Calculated properties

1. Cs2Mg2Au2SeS3 (Cm): PBE0 (remark: doubtful: it includes the strain energy of another functional's geometry) energy of mixing from CsMgAuS2 and CsMgAuSe2 in the Cmme structure 1.441 meV/atom